| compound | space group | system | method | quadrupole coupling eQVzz/h of ²⁷Al [MHz] | net spin on the atom (in its Voronoi cell) [electrons] |
|---|---|---|---|---|---|
| alpha-Al2O3 | - | N-H pair (N_O–H_i), charge +1, spin 1/2, about C1 symmetry, nucleus: Al with 5 O at 1.78 to 1.99 Å and 1 N at 2.22 Å, 2.22 Å from the atom with the most spin | DD-PBE0 on HSE06 geometries | 4.30 | 0.009 |
| wurtzite AlN | P63mc | interstitial Al, charge 0, spin 1/2, about Cs symmetry, nucleus: Al with 4 N at 1.87 to 1.91 Å, 2.83 Å from the atom with the most spin | PBEsol on HSE06 geometries | -2.33 | 0.009 |